Simulation summary

MoTi (#65), (010) face, d_slab = 9.3 Å | LDA | near-Fermi-level density of states (DOS, window half-width ≈ 0.2 eV) 1.067 states/eV per atom
3R-MoSe2 (R3m), sheet, 1 layer | LDA (remark: doubtful) | average electron effective mass 0.56 m0